First-principles data

formula	symmetry	functional	net spin moment [μB/atom]
LiY7Si8	Pmmn	DFT-r2SCAN	0.00
Sn2RuH6	Fm-3m	r2SCAN+rVV10	0.00
tungsten telluride	Pnma	r2SCAN+D4	0.00
AlGa5Sb5As	Pmm2	r2SCAN+rVV10	0.00
Ni2MnBa2	P-3m1	r2SCAN+rVV10	0.00
NbTiN2	P4/mmm	DFT-r2SCAN	0.00
CuKSe	P63/mmc	r2SCAN+rVV10	0.00
Sr2NF	R-3m	DFT-HSE06	0.00
Ta8Ir8Sr15NaO48	P1	DFT-r2SCAN	0.00
CuMg31Ti7TaN32	P1	r2SCANh	0.00
Ta2Ti5Si2N10	P-3m1	DFT-r2SCAN	0.00
tungsten sulfide selenide	P-6m2	HSE06+D3	0.00
AlAu2Ge3As	Pmma	DFT-r2SCAN	0.00
AgAlS2	Pna21	DFT-HSE06	0.00
V4IrSc3O16	P2	r2SCAN+U	0.00
Ba2AsF	Pca21	HSE06+D3	0.00